First-principles data

DFT (r2SCAN) gives calcium metasilicate-walstromite a mean phonon frequency (Ca) of 208 cm-1, a mean phonon frequency (Si) of 590 cm-1 and a mean phonon frequency (O) of 496 cm-1. r2SCAN+rVV10 gives BaC2O4·2H2O (#14) a mean phonon frequency (Ba) of 100 cm-1, a mean phonon frequency (H) of 1696 cm-1, a mean phonon frequency (C) of 961 cm-1 and a mean phonon frequency (O) of 451 cm-1. DFT (r2SCAN) predicts that CoZr2S4 (Cm) has a mean phonon frequency of 226 cm-1, a Debye temperature of the mean phonon frequency of 433 K, a widest phonon gap of 27 cm-1, a zero point energy of 42.0 meV/atom and an isochoric specific heat at 298 K of 0.423 J/(g K). r2SCAN+rVV10 gives Cs3In2Br9 (#194) a mean phonon frequency (Cs) of 48 cm-1, a mean phonon frequency (In) of 125 cm-1 and a mean phonon frequency (Br) of 96 cm-1. r2SCAN+rVV10 predicts that As2Se2S (#12) has a mean phonon frequency (As) of 143 cm-1, a mean phonon frequency (Se) of 130 cm-1 and a mean phonon frequency (S) of 220 cm-1. r2SCAN+rVV10 gives Zn2Sn2SbAs3 (C2) a mean phonon frequency (Zn) of 146 cm-1, a mean phonon frequency (Sn) of 134 cm-1, a mean phonon frequency (Sb) of 129 cm-1 and a mean phonon frequency (As) of 171 cm-1. DFT (r2SCAN) gives tetragonal LaOF (P4/nmm) a mean phonon frequency (La) of 146 cm-1, a mean phonon frequency (O) of 377 cm-1 and a mean phonon frequency (F) of 230 cm-1. DFT (r2SCAN) gives Hf2TiN (Immm) a mean phonon frequency (Hf) of 125 cm-1, a mean phonon frequency (Ti) of 242 cm-1 and a mean phonon frequency (N) of 528 cm-1. r2SCAN+rVV10 gives manganese disulfide (#164) a mean phonon frequency of 250 cm-1, a Debye temperature of the mean phonon frequency of 479 K, a widest phonon gap of 30 cm-1, a zero point energy of 46.4 meV/atom and an isochoric specific heat at 298 K of 0.552 J/(g K). DFT (r2SCAN) gives BaBe2(BO3)2 (#70) a mean phonon frequency (Ba) of 92 cm-1, a mean phonon frequency (Be) of 679 cm-1, a mean phonon frequency (B) of 928 cm-1 and a mean phonon frequency (O) of 524 cm-1. DFT (r2SCAN) gives MgScInS4 (#74) a mean phonon frequency (Mg) of 227 cm-1, a mean phonon frequency (Sc) of 207 cm-1, a mean phonon frequency (In) of 126 cm-1 and a mean phonon frequency (S) of 239 cm-1. DFT (r2SCAN) predicts that CuGa2AsS2 (I-4m2) has a mean phonon frequency (Cu) of 113 cm-1, a mean phonon frequency (Ga) of 178 cm-1, a mean phonon frequency (As) of 197 cm-1 and a mean phonon frequency (S) of 267 cm-1. DFT (r2SCAN) predicts that hexagonal perovskite Ba3MgIr2O9 has a mean phonon frequency of 301 cm-1, a Debye temperature of the mean phonon frequency of 578 K, a widest phonon gap of 75 cm-1, a zero point energy of 56.1 meV/atom and an isochoric specific heat at 298 K of 0.316 J/(g K). DFT (r2SCAN) gives Ag3CuF7 (Cm) a mean phonon frequency (Ag) of 104 cm-1, a mean phonon frequency (Cu) of 256 cm-1 and a mean phonon frequency (F) of 248 cm-1. r2SCAN+U+rVV10 gives CsMn4Cl9 (#88) a mean phonon frequency (Cs) of 48 cm-1, a mean phonon frequency (Mn) of 149 cm-1 and a mean phonon frequency (Cl) of 166 cm-1. DFT (r2SCAN) predicts that Ba2YAg5S6 (C2/m) has a mean phonon frequency (Ag) of 79 cm-1, a mean phonon frequency (Ba) of 86 cm-1, a mean phonon frequency (Y) of 131 cm-1 and a mean phonon frequency (S) of 214 cm-1.